compound	space group	case	theory	remark	result
gas-phase electron-impact dissociative ionization e + SiCl3(NH3) → SiCl3⁺ + NH3 + 2e	-	-	CCSD(T)//ωB97X-D3(BJ)	not checked against measurements	Eth (thermochemical, 0 K) 8.09 eV
the first intermediate in the aqueous cleavage of the Sn-O bond of Sn(OH)3-OSn(OH)3 (a cluster model of SnO2) by HF2⁻	-	3 further explicit waters, etchant at 1 mol/L, a path on which the metal first binds the new group; at this point: with the bond whole and a new group other than water on the metal	B3LYP-D4/C-PCM	-	tin–oxygen separation along the bond to the leaving group 2.081 Å; Sn–F bond distance (new bond) 2.015 Å; angle between the newly formed bond and the leaving-group bond 86 °
4H-SiC	P63mc	F on C's site next to a vacancy of Si, 4H polytype, charge +1, spin 1, on the hexagonal site of Si and the quasi-cubic site of C, about Cs symmetry, nucleus: Si with 4 C at 1.83 to 1.90 Å, 1.83 Å from the atom with the most spin, mean of 2 alike, the lower in isotropic coupling's size of 2 such	HSE06 hybrid DFT	the isotropic part lacks core polarization	A_iso(²⁹Si) 10.4 MHz; axial spin-dipolar term b of the ²⁹Si A-tensor (A∥ = a_iso + 2b) -0.59 MHz
Cl-transfer step from adsorbed SiCl4 to the Mo(110) surface, SiCl4* → SiCl3* + Cl*	-	-	RPBE//rev-vdW-DF2	the saddle is mainly another motion than the bond's breaking; further bonds break past the saddle	transition-state energy referenced to the vapour-phase reactant 0.65 eV
TaN(100) (cubic, clean, distorted)	-	surface Ta atom (bonded to H and 5 N; 0.6 Å below the adsorbate-free surface's top heavy atom; one of 4 alike) beside reacted SiH4 (split into SiH2 (on N and Ta) and 2 × H (on Ta)), areal coverage of 0.65 per square nanometer	PBEsol ΔSCF on r2SCAN+rVV10 geometries	its lab check passed, but had no case like this; the thin slab distorts; the surface is metastable, as it has a lower form; the slab is probably too thin, so it may be 0.4 eV off; its calibration, in a metal, may not carry over; other products may be lower	Ta 4f7/2 core-electron binding energy (CEBE) from EF on a scale anchored to one measured line 23.50 eV
fluorinated monoclinic HfO2(001), with 7.6 bridging F per nm²	-	etch step *HfF2 + HCl(g) → *HfF2-Cl + H (on 1 O) (HCl splitting its H-Cl bond), 1.06 nm² cell	ωB97M-V//r2SCAN+rVV10	not checked against measurements; the surface is metastable, as it has a lower form	reaction energy ΔEr from the isolated reactants to the product -1.47 eV
an isolated pair of neutral P and Lu atoms	-	lowest electronic state found, spin-unrestricted	scalar-relativistic r2SCAN	spin-contaminated, so the true ground state's may differ	number of excess majority-spin electrons at a distance of 1.4 Å 0.00; number of excess majority-spin electrons at a distance of 1.5 Å 0.00; number of excess majority-spin electrons at a distance of 1.6 Å 0.00
rhombohedral AlLaO3	-	hydrogen–hydrogen complex (H_i–H_i), lowest formation energy configuration for each q	HSE06 hybrid DFT	rough, as the host's stress is far from linear; not checked against measurements	ΔE^f (q = +2, EF = Ev, hydrostatic, ΔV/V0 = -1.5%) 154 meV; ΔE^f (q = +2, EF = Ev, hydrostatic, ΔV/V0 = +1.5%) -153 meV; ΔE_form (+2% biaxial strain, (001) plane, q = +2, EF at VBM) -204 meV; formation energy at +1% strain under [100] uniaxial stress relative to the unstrained crystal, charge state +2, energetically most favourable orientation, Fermi level at the valence band maximum -19 meV